Computed values

With PBEsol, we obtain for the Σ3 (112)[1-10] symmetric tilt grain boundary in bcc Mo (stretched perpendicular to the GB plane at 0 K, in-plane lattice parameters fixed, bicrystal of 20 sites, 2.7 Å minimum width, GBs 13 Å apart, energy cutoff of 450 eV, strain measured from the undoped bicrystal length, tension taken as positive) a σ_nn(ε = 18%) of 39.6 GPa, a σ_nn(ε = 21%) of 41.9 GPa and a σ_nn(ε = 22.5%) of 42.7 GPa.